First-principles data

CdSiN2 (space group Pna21) by HSE06 → enthalpy of formation -0.61 eV per atom
Mg<sub>7</sub>Ni<sub>16</sub>GaO<sub>32</sub> (space group I-42m) by r2SCAN+U → enthalpy of formation -1.55 eV per atom
FeSi3 (space group P21/m) by r2SCAN → enthalpy of formation -0.09 eV per atom
Li<sub>2</sub>Ni<sub>2</sub>H<sub>5</sub> (space group P4/mmm) by r2SCAN → enthalpy of formation -0.28 eV per atom
TiHg (space group P4/mmm) by revTPSS → enthalpy of formation -0.15 eV per atom
Na<sub>2</sub>SnBi (space group P4/mmm) by r2SCAN+rVV10 → enthalpy of formation -0.30 eV per atom
Li<sub>2</sub>In<sub>2</sub>SiS<sub>6</sub> (space group Cc) by r2SCAN → enthalpy of formation -1.04 eV per atom
Cd<sub>3</sub>O<sub>2</sub>(SO<sub>4</sub>) (space group P-1) by r2SCAN → enthalpy of formation -1.42 eV per atom
Ca<sub>3</sub>YPd<sub>4</sub> (space group P4/mmm) by r2SCAN → enthalpy of formation -0.74 eV per atom
Sr<sub>4</sub>Pt<sub>3</sub>Cu (space group Pmm2) by r2SCAN+rVV10 → enthalpy of formation -0.67 eV per atom
LaCr<sub>2</sub>B<sub>6</sub> (space group Immm) by r2SCAN → enthalpy of formation -0.51 eV per atom
CuPdO2 (space group Pmna) by r2SCAN → enthalpy of formation -0.71 eV per atom